TlAu3O6 (space group C2/m, monoclinic) by HSE06+D3 -> average layer spacing d_avg 3.574 Å